In₄La₃Ge [I4/mcm]; DFT-HSE06 (remark: doubtful: the cell's symmetry or starting geometry may have kept it from a lower structure); DOS near EF (about ±0.4 eV) 0.507 states/eV per atom
Hf₄C₂AsTe [P-6m2], Ti_Hf center (site 1 of 2), 1 of 16 replaced; r2SCAN+SOC; DOS near EF (about ±0.4 eV) 0.309 states/eV per atom
ZnRh₂Sr₃ [R-3c], Srᵢ[0] center, supercell of 24 atoms; DFT-PBEsol (remark: doubtful: the average over energy may be far from the value at the Fermi level itself, and can even change the other way); DOS near EF (about ±0.4 eV) 0.475 states/eV per atom
PdTa₂ [P4/nmm], V_Ta[0] center (next to 1 Pd and 13 Ta), supercell of 24 atoms; mBEEF; DOS near EF (about ±0.4 eV) 0.770 states/eV per atom
TlMnVBr6 [P312], neutral H interstitial, 27-atom cell; r2SCAN+rVV10; DOS near EF (about ±0.4 eV) 0.200 states/eV per atom; spin polarisation of the electronic states near the Fermi level 100 %; total spin moment per cell 22 μB; maximum spin magnetic moment on a single atom 4.581 μB
NbRuAu [Cmcm], neutral Nb vacancy, 36-atom cell; DFT-HSE06; DOS near EF (about ±0.4 eV) 0.350 states/eV per atom
Y₈Ge₃SbTe₄ [R-3m], Te_Ge[0] center, supercell of 32 atoms; r2SCAN+SOC; DOS near EF (about ±0.4 eV) 0.265 states/eV per atom
InCo₂Sc [P4/mmm], V_Co[0] center, supercell of 32 atoms; DFT-HSE06; DOS near EF (about ±0.4 eV) 0.290 states/eV per atom